When tetragonal ordered PtHg0.5Cd0.5 in P4/mmm is calculated with DFT (r2SCAN), the density is 16.90 g/cm³, the energy relative to competing phases is 42 meV atom⁻¹, the cohesive energy Ec is 3.45 eV/atom and the electronic density of states at the Fermi level N(EF) is 0.27 per eV per atom.
We ran DFT (r2SCAN) on orthorhombic YNiGa2 in Cmcm and found that its density is 6.69 g/cm³, its energy relative to competing phases is 18 meV atom⁻¹, its cohesive energy Ec is 4.30 eV/atom and its electronic density of states at the Fermi level N(EF) is 0.55 per eV per atom.
We ran DFT (r2SCAN) on rhombohedral AcAuSe2 in R-3m and found that its density is 9.02 g/cm³ and its cohesive energy Ec is 4.23 eV/atom.
We ran DFT (r2SCAN) on orthorhombic La2Ni2In in Cmmm and found that its density is 7.33 g/cm³, its energy relative to competing phases is -12 meV atom⁻¹, its cohesive energy Ec is 4.37 eV/atom and its electronic density of states at the Fermi level N(EF) is 0.65 per eV per atom.